DFT results

Task: estimate the DFT (r2SCAN) result for Pb dopant on the Ge lattice site at the Shockley partial with 30° between its line and Burgers vector in Ge (germanium) (Fd3̄m, no. 227) (Burgers vector 1/6⟨112⟩, line along ⟨110⟩, glide plane (111), core structure: glide set, with its core atoms paired along the line, one defect per 16.1 Å of line) (remark: this method missed its lab check in Si).
Answer: binding energy to the dislocation (positive if they attract, charge 0) 0.34 eV

Task: estimate the DFT (r2SCAN) result for Si interstitial at the C-core Lomer dislocation in SiC (silicon carbide) (F4̄3m, no. 216) (Burgers vector 1/2⟨110⟩, line along ⟨110⟩, glide plane (001), core structure: 5/7 ring, one defect per 12.3 Å of line) (remark: this method missed its lab check in Si; may be much too strong, as the cell's other dislocations add to the shear; an electronic state is unsure; the crystal between the cell's cores is strongly sheared).
Answer: binding energy to the dislocation (positive if they attract, Fermi level 0.34 eV above the valence band) 2.90 eV and binding energy to the dislocation (positive if they attract, Fermi level 1.66 eV above the valence band) 5.56 eV

Q: What does DFT (r2SCAN) give for Zr interstitial at the perfect screw (0°) dislocation in Si (silicon) (Fd3̄m, no. 227) (Burgers vector 1/2⟨110⟩, line along ⟨110⟩, core structure: glide set, reconstructed with a double period, one defect per 15.4 Å of line) (remark: this method missed its lab check)?
A: The binding energy to the dislocation (positive if they attract, Fermi level at mid-gap, charge 0 at the core and +1 in the bulk) is 1.73 eV, the binding energy to the dislocation (positive if they attract, charge +1) is 1.51 eV and the binding energy to the dislocation (positive if they attract, charge 0) is 1.98 eV.

Task: estimate the HSE06 on r²SCAN geometries result for Zn on Ga's site at the Ga core of the perfect 60° dislocation in GaAs (F-43m) (Burgers vector 1/2⟨110⟩, line along ⟨110⟩, glide plane (111), core structure: glide set, with a 5/7 ring and a single period, one defect per 16.0 Å of line) (remark: the same calculation in r2SCAN missed its lab check in Si; includes the potential of a charged line, which depends on the cell).
Answer: binding energy to the dislocation (positive if they attract, charge -1) 0.37 eV